Computed values

Formula  Case  Theory  Remark  Shortest Zn–S bond length, q = -4 [angstrom]  off-center distance of the Zn dopant, charge state -4 [angstrom]
2H-molybdenum disulfide  zinc substituting for molybdenum  HSE06  this charge state isn't settled  2.44  0.02